Calculated properties

monoclinic Sr4PSbCl2 in P2/m, monoclinic was studied in r²SCAN (remark: doubtful), where its orientationally averaged effective hole mass (harmonic average) equals 0.596 m_0. Within GGA-PBEsol, monoclinic IrSiTe in P2_1/c, monoclinic is found to have an orientationally averaged effective hole mass (harmonic average) of 0.343 m_0, a G_VRH of 88.31 GPa, an E_VRH of 220.3 GPa, a ν_VRH of 0.247 and a longitudinal wave speed cL in a polycrystal of 5.121 km/s.